DFT results

| formula | system | method | remark | result |
|---|---|---|---|---|
| bare Pt(111) | reaction MoCl5 → MoCl4* + Cl* at a full inhibitor layer of acetic acid (bound by AcOH → C2H3O2* + ½ H2; 7.2 per nm²), less one molecule per cell,, 1.67 nm² cell | optB88-vdW//r2SCAN+rVV10 | not checked against measurements; the inhibitors move aside, over an unknown barrier | transition-state energy (relative to the separated reactants) 0.22 eV; shift of the transition-state energy by the inhibitor (inhibited less uninhibited surface, each at its best site) 2.56 eV; reaction energy (from the separated reactants to the adsorbed products) 0.18 eV |
| SiH4* dissociation to SiH3* + H* on F/Mo(110) with 7.1 F atoms/nm² | 1.12 nm² cell | rev-vdW-DF2 | this method missed its lab check on clean surfaces' barriers; the layer rearranges into a higher form than its reference, and a lower one may exist; the clean surface's value is doubtful | energy of the transition state less that on the clean surface, both relative to the gas 0.66 eV |